Calculated properties

Crystal	Space group	Case	Theory	Remark	Mean electron effective mass [electron masses]
Ba2ZnH6	P-3m1	-	WC+SOC	-	0.36
Hg3Te2I2	I213	-	vdW-DF-cx	-	0.44
ordered Ga0.2Al0.8P0.6As0.4	R3m	-	DFT (r2SCAN)	-	0.34
Ga2AlAs3	Cmc21	-	PBEsol+D3	-	0.07
ordered In0.5Al0.5Se	C2/c	-	DFT (r2SCAN)	-	0.26
Cl2HfI4Rb2	C2/m	-	DFT (PBEsol)	doubtful	1.24
AsPSr3	Pmmn	-	DFT (PBEsol)	-	0.18
AgCd2InS4	I-42m	-	r²SCAN+rVV10	-	0.14
Al3As2N	Cmc21	-	DFT (PBEsol)	doubtful	0.33
InLiPtTi	F-43m	-	DFT (r2SCAN)	doubtful: two programs disagree under PBEsol	3.12
As2BeCdRb2	P-4m2	-	MN15-L	-	0.12
BaCd3O8Sn2	Pm	-	DFT (PBEsol)	-	0.21
ordered Mg0.5Hg0.5S	I-42d	-	DFT (PBEsol)	-	0.17
F6SeSr	C2/m	-	DFT (r2SCAN)	-	1.32
CdBi2PbO6	R3	-	DFT (PBEsol)	-	2.26
CNNaO	R3m	pressurized to 5 GPa	DFT (PBEsol)	-	0.62